DFT results

formula; symmetry; theory; K_0 [GPa]
sodium vanadium jarosite (NaV3(SO4)2(OH)6); -; r2SCAN+U; 61
monoclinic Zn3In2Te6; No. 5; r2SCAN+rVV10; 38
trigonal ordered Ga0.5Al0.5N; No. 156; r2SCAN+rVV10; 207
Ta3Co5B2; P4/mbm; r2SCAN; 260
Er2Rh3Si; R-3m; PBEsol; 165
tetragonal Ti2MoIn; No. 123; r2SCAN; 137
orthorhombic Sr2Zn3O5; No. 71; r2SCAN; 124
BiZnO2Cl; P21/m; r2SCAN+rVV10; 42
orthorhombic Au4HgIn3; No. 25; r2SCAN+rVV10; 88
orthorhombic Y7Pt2Se2; No. 44; r2SCAN+rVV10; 72
trigonal Sc2UO6; No. 150; r2SCAN; 155
tetragonal CaPtSi3; No. 107; PBEsol; 113
tetragonal Bi2NiO6; No. 136; r2SCAN; 158
trigonal Mg2CdO3; No. 164; r2SCAN+rVV10; 161
Fe3Ge2; R-3m; r2SCAN; 123
monoclinic ScAu4In; No. 12; r2SCAN; 116
tetragonal Ag2CdGeTe4; No. 82; r2SCAN; 43
orthorhombic Ti5Ir; No. 65; r2SCAN+D4; 139
trigonal Hf3Fe8Ga; No. 156; r2SCAN; 149
cubic Ni3Sn7; No. 229; r2SCAN; 84
YbBr2; Fm-3m; r2SCAN; 37
trigonal ordered ScMg0.5Zn1.5; No. 164; r2SCAN; 76
LaSiBO5 stillwellite; No. 144; r2SCAN; 149
monoclinic Hf2Ti2C3; No. 12; r2SCAN+rVV10; 199